Calculated properties

1. AuNiSn2 in P3m1: SCAN density of states within about 0.4 eV of the Fermi energy 0.390 states/eV per atom
2. MgBa3Si8 in Cmmm: DFT-PBEsol density of states within about 0.4 eV of the Fermi energy 0.520 states/eV per atom